Tl2Te3 (dithallium tritelluride) (C2/c, #15) / r2SCAN+rVV10 / incompressibility 26 GPa